DFT results

Al1 C2 Hf3 Ta2 [No. 156]; PBEsol; DOS within ~0.2 eV of EF: 0.581 states/eV per atom
B2 Co3 Sm1 [No. 191], under uniaxial strain of -3.6% in the [0001] direction, other dimensions fixed; PBEsol+SOC; DOS within ~0.2 eV of EF: 1.749 states/eV per atom; highest spin magnetic moment among all atomic sites: 5.213 μ_B; maximum magnitude of the site-projected orbital moment: 2.182 μ_B
Ba1 Ge5 [No. 191]; LDA (remark: doubtful); DOS within ~0.2 eV of EF: 0.323 states/eV per atom
AlBSb2 [R3m], +2.25% biaxial strain in the (10-10) plane, other dimensions held; BLYP; DOS within ~0.2 eV of EF: 0.027 states/eV per atom
Sr2RuZrO6 [P4/mmm]; PBEsol; DOS within ~0.2 eV of EF: 0.352 states/eV per atom; spin polarization ratio near the Fermi energy: -4.62 %
Y3SiN [Pm-3m]; PBEsol+SOC; DOS within ~0.2 eV of EF: 0.544 states/eV per atom
V3O4Se2 [P3m1]; r2SCAN+D3(BJ); DOS within ~0.2 eV of EF: 0.449 states/eV per atom; spin polarization ratio near the Fermi energy: -26.40 %; highest spin magnetic moment among all atomic sites: 0.887 μ_B
Mn2 W5 [No. 12], in the V2W5 lattice; PBEsol; DOS within ~0.2 eV of EF: 0.976 states/eV per atom; spin polarization ratio near the Fermi energy: 47.06 %; highest spin magnetic moment among all atomic sites: 1.277 μ_B
Fe1 Ni1 Pt2 [No. 123], under biaxial strain of +1.5% in the (001) plane; LDA (VWN); DOS within ~0.2 eV of EF: 0.972 states/eV per atom; mean magnitude of the group velocity on the Fermi surface: 2.956 10⁵ m/s; spin polarization ratio near the Fermi energy: -56.58 %; highest spin magnetic moment among all atomic sites: 3.122 μ_B
Heusler Co2MnGa [Fm-3m], +3.6% biaxial strain in the (001) plane, other dimensions held; WC; DOS within ~0.2 eV of EF: 0.673 states/eV per atom; mean magnitude of the group velocity on the Fermi surface: 1.834 10⁵ m/s; spin polarization ratio near the Fermi energy: 60.45 %; highest spin magnetic moment among all atomic sites: 2.717 μ_B [experiment: unstrained Co2MnGa (L21, Fm-3m): ordered moment 3 μB (for Mn)]
NbMn2Te6 [C2/m], +1.6% biaxial strain in the (010) plane, other dimensions held; HSE06; DOS within ~0.2 eV of EF: 0.373 states/eV per atom; spin polarization ratio near the Fermi energy: 68.94 %; highest spin magnetic moment among all atomic sites: 4.016 μ_B
Fe3PtNi4 [Pmmm]; PBEsol; DOS within ~0.2 eV of EF: 0.875 states/eV per atom; spin polarization ratio near the Fermi energy: -57.71 %; highest spin magnetic moment among all atomic sites: 2.832 μ_B
Mg2RhAl3 [R-3m]; HSE03; DOS within ~0.2 eV of EF: 0.287 states/eV per atom; GH: 63.39 GPa; polycrystalline Young's modulus (Hill): 156.3 GPa; elastic stiffness coefficient c11: 169.9 GPa; elastic stiffness coefficient c12: 48.37 GPa; elastic stiffness coefficient c13: 56.78 GPa
Ba1 Bi2 Zn2 [No. 164]; HSE06; DOS within ~0.2 eV of EF: 0.040 states/eV per atom
Ir5 Ti1 [No. 216], in the TiCo5 lattice; HSE06; DOS within ~0.2 eV of EF: 0.578 states/eV per atom
Ni1 Se6 Ta2 [No. 12]; r2SCAN+rVV10; DOS within ~0.2 eV of EF: 0.165 states/eV per atom
NiAs-type AlAs [No. 194]; mBEEF; DOS within ~0.2 eV of EF: 0.133 states/eV per atom
Cd2 Hg1 Se1 Te2 [No. 44], in the Pb2HgSeTe2 lattice; r2SCAN+SOC (remark: doubtful: a control may not isolate what it is meant to, or may not be quite as described); DOS within ~0.2 eV of EF: 0.460 states/eV per atom
Co5 Mo2 Pt1 [No. 38]; revTPSS; DOS within ~0.2 eV of EF: 0.786 states/eV per atom; spin polarization ratio near the Fermi energy: 5.37 %; highest spin magnetic moment among all atomic sites: 0.765 μ_B
CoPt7Si2 [I4/mmm]; SOGGA; DOS within ~0.2 eV of EF: 0.750 states/eV per atom; spin polarization ratio near the Fermi energy: -47.62 %; highest spin magnetic moment among all atomic sites: 2.116 μ_B; MAE per atom (> 0 for easy axis): 0.100 meV per atom; uniaxial magnetocrystalline anisotropy constant Ku (positive for easy axis): 1.081 MJ/m³; orbital magnetic moment of the most magnetic element: -0.020 μ_B
Al2 N2 Nb1 W3 [No. 156]; r²SCAN; DOS within ~0.2 eV of EF: 0.632 states/eV per atom
Nb3 W1 [No. 71]; PBEsol; DOS within ~0.2 eV of EF: 1.032 states/eV per atom; mean magnitude of the group velocity on the Fermi surface: 4.906 10⁵ m/s; GH: 45.83 GPa; polycrystalline Young's modulus (Hill): 128.2 GPa; Poisson's ratio from the Hill-averaged bulk and shear moduli: 0.399; longitudinal sound velocity vl (polycrystalline): 4.900 km s⁻¹
Co3 Cu1 Ni2 [No. 156], in the Co3PtNi2 lattice; N12; DOS within ~0.2 eV of EF: 1.140 states/eV per atom; spin polarization ratio near the Fermi energy: -72.34 %; highest spin magnetic moment among all atomic sites: 1.639 μ_B
Ge4 Ni2 Ti1 Zr1 [No. 99]; rSCAN; DOS within ~0.2 eV of EF: 0.661 states/eV per atom
beta-Zr [No. 229]; LDA; DOS within ~0.2 eV of EF: 1.817 states/eV per atom; mean magnitude of the group velocity on the Fermi surface: 4.074 10⁵ m/s
TaMn2Ga [P4/mmm]; SCAN; DOS within ~0.2 eV of EF: 0.495 states/eV per atom; mean magnitude of the group velocity on the Fermi surface: 2.996 10⁵ m/s; spin polarization ratio near the Fermi energy: -43.86 %; highest spin magnetic moment among all atomic sites: 1.752 μ_B
Ge3 S1 Se3 Te2 [No. 156], under biaxial strain of -2.4% in the (0001) plane; LDA; DOS within ~0.2 eV of EF: 0.520 states/eV per atom
Ni1 Pt2 Ru1 Si4 [No. 6]; BLYP; DOS within ~0.2 eV of EF: 0.385 states/eV per atom
Re4 Ti5 W1 [No. 123], external pressure of 4 GPa; r2SCAN+SOC; DOS within ~0.2 eV of EF: 0.959 states/eV per atom
V2Cr3 [I4/mmm], -3% biaxial strain in the (001) plane; LDA; DOS within ~0.2 eV of EF: 0.635 states/eV per atom
CrMoC2 [P-6m2]; r²SCAN; DOS within ~0.2 eV of EF: 0.256 states/eV per atom; mean magnitude of the group velocity on the Fermi surface: 4.299 10⁵ m/s; GH: 241.9 GPa; polycrystalline Young's modulus (Hill): 591.5 GPa; elastic stiffness coefficient c11: 617.4 GPa; elastic stiffness coefficient c12: 208.3 GPa
Ba2PdNiSb2 [P-6m2], -1.2% biaxial strain in the (0001) plane; HISS (remark: doubtful: the cells may be in different spin or electronic states, so their differences needn't come from the stated change); DOS within ~0.2 eV of EF: 0.350 states/eV per atom; spin polarization ratio near the Fermi energy: -13.92 %; highest spin magnetic moment among all atomic sites: 0.237 μ_B; ΔE vs. the undeformed cell: 4.047 meV per atom; avg. in-plane stress (+ = tension): -1.802 GPa